With r2SCAN meta-GGA, we obtain for an In atom (bonded to 5 O; to 6 O without the defect; 3.27 Å from the defect) at an O vacancy holding one H (charge -1; as H on metal; the missing O was bonded to 2 In and 1 Zn; nearest metals In at 1.9 Å, Zn at 2.2 Å, In at 2.2 Å, Ga at 3.3 Å and Ga at 3.6 Å) in amorphous InGaZnO4 (remark: such values missed their lab check, which had only other elements; a learned potential made the glass; it may ionize in a larger cell; metals trap two of the electrons, and in HSE06 such forms are almost never as stable as charge +1; includes a lasting rearrangement of the glass) a ¹¹⁵In NMR quadrupolar coupling parameter C_Q of -176 MHz and a quadrupolar asymmetry of 0.69.